Mo₃NbS₄Se₄ (space group Pmm2), neutral molybdenum vacancy (VMo) (site 1 of 3), 24 atoms per supercell, pure elements as reference by rVV10 -> formation enthalpy 5.09 eV
O2I (space group P21/c), neutral I vacancy (4-fold site), 24-atom cell, O-rich by rVV10 -> formation enthalpy 0.87 eV
GaZnPdRu (space group F4̄3m), neutral zinc antisite on the gallium site (ZnGa), simulation box of 32 atoms by SG4 -> density of states within about 0.4 eV of the Fermi energy 0.419 states/eV per atom
YRh2PdGa4 (space group R-3m) by HSE06 (remark: doubtful: it includes the strain energy of another functional's geometry) -> E_form -0.83 eV atom⁻¹
Ni₃PtCo (112̄0) (space group R3m), 7.7-Å-thick slab by PBEsol -> magnetization M 0.84 μ_B/atom
ScRhPtZn (space group F-43m), neutral Pt vacancy, 32-atom cell, from the pure elements by PET-OMAD-S (machine-learned potential) -> formation enthalpy 1.94 eV
tetradymite (Bi₂Te₂S) (space group R3̄m), phosphorus replacing tellurium (PTe), 1 in every 14 substituted by rVV10 -> computed energy gap between occupied and unoccupied states 0.000 eV
AgPt₄La (space group F4̄3m) by HSE06 -> density of states within about 0.4 eV of the Fermi energy 0.488 states/eV per atom
Pt₂TaS₃Se₃ (space group P3m1), neutral platinum vacancy (VPt) (site 2 of 2), 36 atoms per supercell, pure elements as reference by HSE06+D3(BJ) (remark: doubtful: it includes the strain energy of another functional's geometry) -> formation enthalpy 3.96 eV
InAl₅P₂Bi₄ (space group P1) by PBEsol -> length of lattice vector a 4.303 Å, length of lattice vector b 8.675 Å, lattice parameter c 9.666 Å, ρ 5.574 g/cc, mean NN distance 2.547 Å, mean nearest-neighbour (NN) distance of bismuth for a coordination number of 4 2.736 Å
NbHfPb₂O₆ (space group I4mm), neutral niobium antisite on the lead site (NbPb), simulation box of 30 atoms by MS2 -> density of states within about 0.4 eV of the Fermi energy 0.286 states/eV per atom
Cd₂KF₅ (space group Immm) by HSE06 -> atomic volume 15.0 Å3/atom